Simulation summary

- monoclinic CrK₃Pu₂S₆ (space group C2/m): r²SCAN shifted to the HSE06 gap refractive index at 589 nm normal to the ab plane 2.25, n (E ∥ a, λ = 589 nm) 2.41, refractive index along the b axis at 589 nm 3.63
- AlC3NH8Cl2 (space group P-1): r²SCAN+rVV10 shifted to the HSE06 gap refractive index n for 589 nm light polarised at 46° to the c axis 1.59, refractive index at 589 nm for light polarized at 27° to b 1.62, refractive index n at 23° from [100] (λ = 589 nm) 1.65
- hexagonal AsBaLi (space group P-6m2): r²SCAN+rVV10 shifted to the HSE06 gap refractive index at 589 nm (E ⊥ c) 3.61, c-axis refractive index at 589 nm 3.57
- triclinic C₁₃H₅Cl₄N₂S (space group P-1): r²SCAN+rVV10 shifted to the HSE06 gap n (E ∥ a, λ = 589 nm) 1.64, refractive index for 589 nm light polarised perpendicular to (010) 2.31, refractive index n for 589 nm light polarised at 6° to the c axis 2.56
- orthorhombic ClO₈Si₂Y₃ (space group Pnma): r²SCAN shifted to the HSE06 gap n (E ∥ a, λ = 589 nm) 1.80, refractive index along the b axis at 589 nm 1.81, c-axis refractive index at 589 nm 1.81
- monoclinic La₄N₂PTe₂ (space group C2/m): r²SCAN+rVV10 shifted to the HSE06 gap index of refraction at 589 nm almost perpendicular to the ab-plane 2.38, refractive index along the b axis at 589 nm 2.80, refractive index n at 6° from [100] (λ = 589 nm) 3.00
- monoclinic N₂S₂SeY₄ (space group C2/m): r²SCAN shifted to the HSE06 gap refractive index n for 589 nm light polarised at 52° to the c axis 2.51, refractive index n at 14° from [100] (λ = 589 nm) 2.55, refractive index along the b axis at 589 nm 2.57
- hexagonal Ba₇Br₂H₁₂ (space group P-6): r²SCAN shifted to the HSE06 gap refractive index at 589 nm (E ⊥ c) 1.99, c-axis refractive index at 589 nm 1.97
- orthorhombic Cl₄PdRbTl (space group Pmmm): r²SCAN+rVV10 shifted to the HSE06 gap n (E ∥ a, λ = 589 nm) 1.77, refractive index along the b axis at 589 nm 1.97, c-axis refractive index at 589 nm 1.94
- triclinic C₂₄H₂₄FeN₆O₂S₂ (space group P-1): r²SCAN+rVV10 shifted to the HSE06 gap refractive index n at 26° from [100] (λ = 589 nm) 1.58, refractive index at 589 nm for light polarized at 49° to b 2.05, refractive index n for 589 nm light polarised at 36° to the c axis 2.30
- MoO3 (space group Pna21): r²SCAN shifted to the HSE06 gap n (E ∥ a, λ = 589 nm) 2.31, refractive index along the b axis at 589 nm 2.51, c-axis refractive index at 589 nm 2.59 [experiment: MoO3 (Pnma): refractive index 2.3]
- BaSr2CrF8 (space group P-1): r²SCAN+U shifted to the HSE06 gap refractive index n for 589 nm light polarised at 42° to the c axis 1.49, refractive index n at 49° from [100] (λ = 589 nm) 1.49, refractive index n at 42° from [100] (λ = 589 nm) 1.50
- monoclinic ordered K₁.₅Li₀.₅PuS₃ (space group C2/m): r²SCAN+rVV10 shifted to the HSE06 gap index of refraction at 589 nm almost perpendicular to the ab-plane 2.28, refractive index along the b axis at 589 nm 2.84, refractive index n at 3° from [100] (λ = 589 nm) 3.14
- Ca2AlRhO5 (space group Cmc21): r²SCAN shifted to the HSE06 gap n (E ∥ a, λ = 589 nm) 2.24, refractive index along the b axis at 589 nm 2.10, c-axis refractive index at 589 nm 2.04
- monoclinic Ba₆BiPSb₂ (space group P2₁/c): r²SCAN+rVV10 shifted to the HSE06 gap refractive index n for 589 nm light polarised at 62° to the c axis 3.73, refractive index n at 27° from [100] (λ = 589 nm) 3.76, refractive index along the b axis at 589 nm 3.97
- tetragonal Br₄CeCs₂I₂ (space group I4/mmm): r²SCAN+rVV10 shifted to the HSE06 gap refractive index at 589 nm (E ⊥ c) 2.07, c-axis refractive index at 589 nm 2.24
- monoclinic BiDyK₂Se₄ (space group P2/m): r²SCAN+rVV10 shifted to the HSE06 gap index of refraction at 589 nm almost perpendicular to the ab-plane 2.64, refractive index n at 5° from [100] (λ = 589 nm) 2.98, refractive index along the b axis at 589 nm 3.00
- Rb2NaVS4 (space group Fddd): r²SCAN+rVV10 shifted to the HSE06 gap n (E ∥ a, λ = 589 nm) 2.22, refractive index along the b axis at 589 nm 2.23, c-axis refractive index at 589 nm 2.20
- anatase TiO2 (space group I41/amd): r²SCAN shifted to the HSE06 gap refractive index at 589 nm (E ⊥ c) 2.41, c-axis refractive index at 589 nm 2.36 [experiment: refractive index 2.6 (anatase, at 589 nm, in the basal plane), refractive index 2.488 (anatase, at 589 nm, along c)]
- trigonal Cr₁₀Ni₃O₁₈ (space group P-3): r²SCAN+U shifted to the HSE06 gap refractive index at 589 nm (E ⊥ c) 2.29, c-axis refractive index at 589 nm 2.37
- triclinic F₁₂Na₆Pd (space group P-1): r²SCAN shifted to the HSE06 gap refractive index n for 589 nm light polarised at 40° to the c axis 1.52, refractive index n at 43° from [100] (λ = 589 nm) 1.68, refractive index at 589 nm for light polarized at 36° to b 3.30
- tetragonal FrNaPo (space group P4/nmm): r²SCAN+rVV10 shifted to the HSE06 gap refractive index at 589 nm (E ⊥ c) 2.53, c-axis refractive index at 589 nm 2.64
- orthorhombic N₁₄P₈Sr (space group Cmcm): r²SCAN shifted to the HSE06 gap n (E ∥ a, λ = 589 nm) 1.99, refractive index along the b axis at 589 nm 1.96, c-axis refractive index at 589 nm 1.99
- Rb3Tl2Cl3F2 (space group I4/mmm): r²SCAN+rVV10 shifted to the HSE06 gap refractive index at 589 nm (E ⊥ c) 1.66, c-axis refractive index at 589 nm 1.65